First-principles data

DFT-r2SCAN run on delafossite AlCuO2 (space group R-3m), Pd on the Al site (Pd_{Al}), 1 in 13 finished: unit cell dimension a = 2.870 Å, length of lattice vector c = 16.96 Å, average distance from the dopant site to its 6 nearest neighbors = 2.089 Å, relative variation of the volume per atom = 1.857 %
DFT-PBEsol run on Pt3S2Se2Te2(010) (space group Cm), 5.8 Å film finished: mean nearest-neighbour distance = 2.408 Å, extent of the slab's atomic coordinates along the surface normal = 4.302 Å, minimum interatomic distance = 2.254 Å
MACE-MPA-0+D3(BJ) (machine-learned potential) run on Hg3S2Se (space group Cm), neutral Se vacancy (V_{Se}), 36-atom cell, from the pure elements finished: E_form = 1.47 eV
HISS run on HfFeNiSi2 (space group I-4m2), (100) surface, 5.5 Å film finished: magnetic moment = 0.53 μB per atom
DFT-r2SCAN run on Fe7MnNi3Pt3 (space group P4mm), Zn on the Fe site (Zn_{Fe}) (site 6 of 7), 14.3% Zn finished: near-Fermi-level density of states (DOS, window half-width ≈ 0.4 eV) = 0.640 states/eV per atom, spin polarisation in the vicinity of the Fermi level = -54.02 %, net spin magnetization integrated over the cell = 24.93 μB, largest atomic spin magnetic moment = 3.540 μB
vdW-DF-C09 run on AlCuTi (space group I4mm), neutral Cu vacancy (V_{Cu}), 27-atom cell finished: near-Fermi-level density of states (DOS, window half-width ≈ 0.4 eV) = 0.760 states/eV per atom
rVV10 run on Mo3Se7TeV (space group Cm), 2D sheet, 1 layer (remark: doubtful) finished: vacuum work function = 5.51 eV
DFT-r2SCAN run on Br3InMn (space group Pnma) finished: largest atomic spin magnetic moment = 4.587 μB
HISS run on Co3Ni2Si5(110) (space group P4/mmm), 5.9 Å film (remark: doubtful: it includes the strain energy of another functional's geometry) finished: surface energy = 0.90 J/m2
DFT-r2SCAN run on B2Fe2Ni (space group Immm) finished: magnetic moment = 0.89 μB per atom
DFT-PBEsol run on Ga3La2Pd4Si (space group C222), Zn on the Ga site (Zn_{Ga}) (4-fold site), 1 in 9 finished: near-Fermi-level density of states (DOS, window half-width ≈ 0.4 eV) = 0.598 states/eV per atom
DFT-r2SCAN run on NSr(010) (space group C2/m), 9.3 Å film finished: surface energy = 0.84 J/m2
DFT-HSE06 run on C3W4(11-20) (space group R-3m), 4.5 Å film finished: vacuum work function = 4.57 eV
r2SCAN-L run on Au3Ti2 (space group I4/mmm) finished: near-Fermi-level density of states (DOS, window half-width ≈ 0.4 eV) = 0.798 states/eV per atom, spin polarisation in the vicinity of the Fermi level = 25.20 %, largest atomic spin magnetic moment = 0.649 μB
DFT-PBEsol run on Ir5InGa4 (space group P4/mmm), (110) surface, 4.2 Å film finished: vacuum work function = 4.81 eV
DFT-PBEsol run on Co2Ni, (001) slab, about 10 Å thick ({100} on the underlying cubic axes), with Fe for the outermost Co finished: vacuum work function = 4.74 eV